Calculated properties

PBEsol run on Ti2Ir3Al (P4/mmm) (remark: without LO-TO splitting) finished: maximum zone-center phonon frequency (no LO-TO splitting) = 368 cm⁻¹
MACE-MPA-0 (machine-learned potential) run on MgCu2SiSe4 (I-42m) (remark: without LO-TO splitting) finished: maximum zone-center phonon frequency (no LO-TO splitting) = 377 cm⁻¹
r²SCAN run on InGaAsSb (P3m1) (remark: without LO-TO splitting) finished: maximum zone-center phonon frequency (no LO-TO splitting) = 221 cm⁻¹
PET-OMat-S (machine-learned potential) run on Li5AuCu4 (Cmmm) (remark: without LO-TO splitting) finished: maximum zone-center phonon frequency (no LO-TO splitting) = 444 cm⁻¹